Within optB88-vdW//rev-vdW-DF2, CH3CH2OH(ads) → CH3CH2O(ads) + H(ads) on Mo(110) at a (CH3)3CN precoverage of 2.9 nm⁻² (slab cell with a surface area of 1.75 nm²) (remark: the same calculation in rev-vdW-DF2 missed its lab check on clean surfaces' barriers; the clean surface's cell may differ in width) is found to have a transition-state destabilisation relative to the clean surface, both energies referenced to the gas (positive = less stable) of 0.37 eV.
Mo-for-Al substitution at the (112)[1-10] symmetric tilt grain boundary in the θ phase CuAl2 (solute on the Al site 0.9 Å away from the interface plane, boundary area of 0.83 nm² per solute atom) was studied in r2SCAN meta-GGA (remark: not checked against measurements), where its segregation energy relative to a substitutional site in bulk CuAl2 (negative = favorable segregation) equals -0.74 eV.
The rearranged defect that started as N on the Al site in ruthenium aluminide in Pm-3m was studied in DFT (PBEsol) (remark: not checked against measurements; a host atom left its site as it relaxed), where its defect formation energy relative to the lowest-energy N site at the Ru-rich limit where a native defect becomes spontaneous equals 1.52 eV, its defect formation energy relative to the lowest-energy N site at the Al-rich limit where a native defect becomes spontaneous equals 2.65 eV and its formation energy above that of the most favorable N site, for chemical potentials at the middle of their allowed range equals 2.08 eV.
the first transition state in the aqueous cleavage of the Si-O bond of Si(OH)2-O in the ring Si(OH)2O(SiH2O)3 (a cluster model of SiO2) by OH⁻ with N(CH3)4⁺ (3 further explicit waters, etchant at 1 mol/L, its parts already together, associative path; at this point: Si-O forms and H transfer) was studied in B3LYP-D4/C-PCM, where its distance between the central Si and the leaving O equals 1.673 Å, its magnitude of the imaginary frequency ν‡ equals 169 1/cm, its length of the partially formed Si-O bond equals 2.448 Å and its attack angle relative to the bond to the leaving group equals 175 degrees.
Within r²SCAN+rVV10, the reaction O-SiH2Me* + NH3 → O-SiHMe(NH2)* + H2 (co-reactant's ligand exchange; following O-H* + SiH3Me → O-SiH2Me* + H2; the grafted Si is bonded to one O of the surface) on α-cristobalite SiO2(101) surface with 4.9 single silanol groups/nm² (A_cell = 1.63 nm²) (remark: not checked against measurements) is found to have an adsorption energy prior to reaction (negative values indicate binding) of -0.77 eV, a final-state energy with the by-product desorbed, referenced to the isolated reactants of -0.96 eV, an energy change on going from infinitely separated reactants to surface-bound products, before any desorb of -1.02 eV and an E_des of the gas-phase product of 0.06 eV.
Within HSE06 hybrid DFT, the complex formed by substitutional Ca on the Hf site and substitutional Nb on the Hf site in baddeleyite-type hafnia (most stable geometry for each charge state) (remark: not checked against measurements) is found to have a ΔV_rel (q = -1, EF = EV) of 3.8 Å^3, a V_rel (q = -1, EF = CBM) of 3.7 Å^3, a formation energy shift per percent of tensile biaxial (001) strain, q = -1, at EF = EV of -122 meV/% and a strain coefficient of the formation energy for uniaxial stress along [100], tension positive, charge state q = -1, EF = VBM of -71 meV/%.
the reaction SiH3N(CH3)2* → N(CH3)2* + SiH3* on Si-terminated IrSi(011) (axes b < a < c) precovered with 2.5 CH2CHCH2 per nm² (1.57 nm² cell) was studied in rev-vdW-DF2 (remark: this method missed its lab check on clean surfaces' barriers; the layer rearranges into a higher form than its reference, and a lower one may exist; the path may rise further; any barrier to entering the layer is left out; only an estimate, as no saddle converged), where its TS energy vs. gas-phase reactant equals -0.07 eV.
the reaction ZrCp2Cl2* + Al(N(CH3)2)2* → ZrCp2Cl* + Al(N(CH3)2)2Cl* on Al-terminated D023-ZrAl3(110) was studied in rev-vdW-DF2, where its Zr-Cl bond length in the transition state (breaking bond) equals 2.69 Å, its Cl-Al bond length in the transition state (forming bond) equals 3.53 Å, its magnitude of the TS imaginary frequency with the slab atoms held fixed equals 20 1/cm, its net QTAIM charge on the adsorbate in the transition state equals -1.38 e and its zero-point energy correction to the forward activation energy equals 0.02 eV.
The reaction Se-Se + H2O → Se-OH + H-Se of one molecule with one Se-Se bond in amorphous As2Se3 (at one 2.31 Å bond picked as typical, with the attacked Se bonded to 1 Se and 1 As, and the leaving Se to 1 Se and 1 As at an angle of 103° to the bond) was studied in transition-state theory on r²SCAN+rVV10 (remark: not checked against measurements; a learned potential made the glass; other bonds change too; may be several orders of magnitude too high; no tunnelling or back reaction), where its intrinsic rate constant at 25 °C with the molecule in place at the bond (log10 of the value in s⁻¹) equals -17.4 and its log10 of the rate in s⁻¹, normalized per bond, at the equilibrium gas loading for 1 bar and 25 °C equals -17.5.
The bound He–vacancy pair, with the vacancy on the Si site, in vanadium disilicide in P6_222 (He in a Si vacancy surrounded by 7 Si and 5 V, vacancy creation included, He supplied as gas, removed Si to pure Si) was studied in RPBE on rescaled r²SCAN geometries (remark: not checked against measurements), where its E_sol (no ZPE) equals 4.15 eV and its solution energy E_sol with r²SCAN ZPE equals 4.23 eV.
Within HSE06 hybrid DFT, O_i point defect near the interface of a-HfO2 on a-In2O3 (in a-In2O3, 1.0 Å from interface 1, bonded to 1 Hf + 2 In for q = +2 and 2 Hf + 2 In for q = -2) (remark: one site in one model; this method missed its lab check) is found to have an isotropic hyperfine coupling constant A_iso of the 17O nucleus with the most spin density, charge state +1 of -61.4 MHz.
Within PBE0-D3(BJ)/SMD//B3LYP-D4 with 12 explicit outer waters, the aqueous-phase conversion of [TaO(C2H4NO2)(OH)3]⁻ to [TaO(C2H4NO2)(OH)4]²⁻ that consumes H2O and liberates H⁺ (ligand, in any protonation state: glycinate) (remark: the same calculation in ωB97M-V/SMD missed its lab check; the method's mean absolute error on like measurements is 2.2 log units) is found to have an ionisation constant pKa at 25 °C of 11.2.